Computed values

Formula	Space group	System	Theory	Remark	Result
Al in place of Hf at the 180° domain wall on (010) in polar orthorhombic (Pca21) HfO2	-	with the tetragonal pattern reversed and the polar layers in register, which is locally Pbca, at +1% biaxial strain across the polar axis, charge -1, defect at (0, 0, 0) of the non-polar parent's cell, one defect per 53 Å² of wall	r²SCAN+rVV10	-	shortest bond length of Al at its most favourable position at the domain wall 1.90 Å; Al Bader charge at the energetically favoured wall site 2.59 e; d_min(Al) in the preferred domain 1.90 Å; AIM charge of Al (Bader partitioning) in the domain of lowest energy 2.59 e
otherwise clean Si0.75Ge0.25(001)-2×1, strained to the lattice of Si (−1.0%)	-	reaction H* + H* → H2(g) (recombinative desorption) at the two atoms of one dimer (Si-H and Ge-H), 2.36 nm² cell	rev-vdW-DF2//r²SCAN+rVV10	not checked against measurements; one random arrangement of the alloy; other bonds change too; the surface rearranged as it relaxed	energy of reaction to the separated products 1.25 eV; ΔE_r to the adsorbed product state, prior to desorption 1.19 eV; energy needed to release the adsorbed product into the gas phase 0.06 eV
ordered Hf0.5Zr0.5O2	P21, no. 4	substitutional Bi on the Zr site (BiZr), ordered phase of the alloy	DD-RSH-CAM	spin-orbit coupling matters here, and is left out; this method missed its lab check	(+/-) defect level above the top of the valence band 2.65 eV; (+/-) defect level below the bottom of the conduction band 4.09 eV
threefold-coordinated Ga atom with one dangling bond and three N neighbours, near the interface between SiO2 and the polar faces of GaN	-	0.7 Å into the GaN from interface 1, the Ga face, (0001), of GaN against SiO2, total charge 0, reaction: Ga-H + HF → Ga-F + H2	r²SCAN+rVV10	one path at one site in one model; the H2 is bound to the site; an end point may not be fully relaxed; not checked against measurements	relative energy of the initial configuration (zero: neutral passivated defect alone + gaseous HF) -0.38 eV; total-energy change from separated reactants to separated products -0.75 eV
substitutional N at the O site in an amorphous Al2O3 stack between TiN(001) electrodes with 5.2 extra O/nm²	-	interface 1, a-Al2O3 side, 9.0 Å from the electrode's surface plane, site bonded to 3 Al, 8.6×10¹³ /cm²	hybrid DFT (HSE06)	one site in one model; another charge is nearly as low	defect charge state in electronic equilibrium with the electrode 0.00 e; number of electrons transferred from the defect to the electrode (Bader) 0.01; shortest bond distance from the N atom, to a neighboring Al 1.86 Å; nitrogen Bader charge -1.67 e
the reaction SiBr2Cl2* → SiBrCl2* + Br* on Si-terminated hexagonal MoSi2(10-11)	-	-	rev-vdW-DF2	the surface itself rearranges	Si–Br distance in the transition state, breaking bond 2.54 Å; absolute value of the transition-state imaginary frequency, frozen slab 51 cm-1; Bader charge on the adsorbate in the transition state (net) -0.38 e; ZPE(TS) − ZPE(reactant state) -0.03 eV
gas-phase abstraction Mo(PhEt)2 + H → Mo(cyclo[C(CH2CH2)CHCHCHCHCH])(PhEt) + H2	-	PhEt: ethylbenzene	r²SCAN-D4//ωB97X-D3(BJ)	the same calculation in ωB97M-V missed its lab check on activation energies	H(TS) − H(separated reactants) at 298 K on the doublet (S = 1/2) surface 14.2 kJ/mol
the reaction SiBr3I* → SiBr2I* + Br* on Si-terminated Mo3Si(110)	-	-	RPBE//rev-vdW-DF2	DFT didn't follow the whole path; the reactant is unbound in this method, so this means little	transition-state energy relative to the adsorbed reactant 0.08 eV
bare Ru(0001)	-	tetrakis(tert-butoxo)hafnium adsorbed on a full inhibitor layer of 3-hexyne (bound by hexyne → C6H9* + ½ H2; 3.2 per nm²), less one molecule per cell,, 1.57 nm² cell	transition-state theory on r²SCAN+rVV10	not checked against measurements; with estimated vibrations	log10 of the first-order rate constant for molecular desorption in s⁻¹ at 150 °C 11.5
OH-terminated amorphous HfO2 (6.7 nm⁻² initially) after OH-to-Cl exchange of 6.7 nm⁻²	-	removal of one surface atom as HfCl4(g), simulation cell with a 1.20 nm² cross-section parallel to the surface	r²SCAN+rVV10	not checked against measurements; a rebuilt layer, which a real surface needn't reach; an upper bound; one patch of a glass that a learned potential made	removal energy at the easiest site found, with any ligands taken from the surface 4.69 eV
fluorinated β-Ga2O3(010), with 11.6 F per nm²	-	reaction GaBr3* → Ga vacancy + GaBr3(g) at a top Ga atom (originally bonded to 3 F and 2 O), 1.37 nm² cell	ωB97M-V//r²SCAN+rVV10	not checked against measurements; a state may be metastable; the surface is metastable, as it has a lower form	ΔE_des of the etch product 3.57 eV
a-SiO2 with an OH site density of 4.1 sites/nm²	-	reaction O-H* + Ru(dmbd)(CO)3 → O-Ru(CO)3(dmbd·H)* (Ru(dmbd)(CO)3 = tricarbonyl(2,3-dimethylbutadiene)ruthenium) at a full inhibitor layer of butylphosphonic acid (bound by BuPO3H2 + OH* → PC4H10O3* + H2O; 3.4 per nm²), less one molecule per cell,, cell footprint 1.45 nm²	r²SCAN+rVV10	not checked against measurements; one patch of a glass that a learned potential made; the slab has a lower form	reaction energy to the adsorbed products, relative to the separated reactants 0.22 eV
amorphous InGaZnO_x (In/Ga/Zn molar ratio 2/3/1)	-	O atom (bonded to 1 In and 2 Ga; 3.41 Å from the defect) at interstitial H (charge -1; as a hydroxyl; nearest metals Ga at 2.5 Å, Ga at 2.7 Å, In at 2.8 Å, In at 3.0 Å and Ga at 3.2 Å)	DFT (r2SCAN)	such values missed their lab check; a learned potential made the glass; it may ionize in a larger cell; metals trap two of the electrons, and in HSE06 such forms are almost never as stable as charge +1	C_Q (e²qQ/h) of ¹⁷O 4.44 MHz; asymmetry parameter of the nuclear quadrupole interaction 0.66
Si	-	Mo in an interstitial position (Mo_{i}), minimum-energy configuration at every charge state	DFT (r2SCAN)	-	relaxation volume ΔV_rel of the 0 charge state 2.9 Å^3; formation energy sensitivity to equibiaxial tensile strain in the (001) plane for the defect with charge 0, ∂E_form/∂ε -22 meV/%; strain derivative of the defect formation energy under uniaxial tension along [110], charge state 0 -10 meV/%
reaction Mo(s) + MoI4(g) → 2 MoI2(s)	-	-	rev-vdW-DF2	this method missed its lab check, putting depositions too far uphill	ΔE_el for the reaction -2.74 eV; reaction free energy ΔG(T = 200 °C, p_i = 1 bar for each gas) -1.55 eV; reaction free energy ΔG(T = 300 °C, p_i = 1 bar for each gas) -1.31 eV; reaction free energy ΔG(T = 400 °C, p_i = 1 bar for each gas) -1.08 eV
gas-phase reaction Zn(CF3)Cl → Zn(CF3) + Cl	-	-	a collision-limit estimate on PBE0-D3(BJ)	not checked against measurements	log₁₀ of the upper-bound high-pressure-limit rate coefficient in s⁻¹ at 200 °C -30.5; log₁₀ of the upper-bound high-pressure-limit rate coefficient in s⁻¹ at 300 °C -22.2; log₁₀ of the upper-bound high-pressure-limit rate coefficient in s⁻¹ at 400 °C -16.3